Calculations on a (010)-oriented surface of Pd₅Au (space group C2/m) (16.6 Å film) with EAM (force field) yield a surface energy of 1.67 J/m2.
With PET-OMat-S (machine-learned potential), we obtain for a (001)-oriented surface of BaIn₄Ge₂ (space group P4₂/mnm) (4.5 Å film) (remark: doubtful) a surface energy of 0.40 J/m2.
Calculations on a (110)-oriented surface of Ti₂CrAg (space group P4/mmm) (4.3 Å film) with PBEsol yield a surface energy of 1.98 J/m2.
Calculations on a (100)-oriented surface of gamma-TeO₂ (4.3 Å film) with SG4 (remark: doubtful: it includes the strain energy of another functional's geometry) yield a surface energy of 0.11 J/m2.